Simulation summary

| Formula | System | Functional | Remark | EB − ⟨EB⟩ for Si 2p (average taken inside the Si layer) [eV] |
|---|---|---|---|---|
| Si(001)–SiO2 interface | Si atom (bonded to 1 O at 1.64 Å and 3 Si at 2.31 to 2.33 Å; 2.2 Å into the Si from the interface) in a stack | r²SCAN ΔSCF on HSE06 geometries | atoms' shifts narrowly missed their lab check; one small model of the interface; the frozen core made Si's shifts 12% too large in test molecules | 0.52 |